{"compound": "amorphous InGaZnO4 of low density (5.24 g/cm³)", "system": "O atom (bonded to 2 In and 1 Zn; 2.82 Å from the defect) at interstitial H (charge +1; as a hydroxyl; nearest metals Ga at 2.5 Å, Zn at 2.7 Å, In at 2.9 Å, Ga at 3.0 Å and In at 3.0 Å)", "method": "LAK on r2SCAN geometries", "remark": "such values missed their lab check; a learned potential made the glass", "quadrupole coupling C_Q of ¹⁷O [MHz]": 4.48}